Computed values

compound	space group	method	remark	ΔE_mix vs. Ima2 TeSO4 and Ima2 TeSeO4 [meV/atom]
Te2SeSO8	Cm	PBEsol	doubtful: the cell and its end members may not have kept one structure	-1.038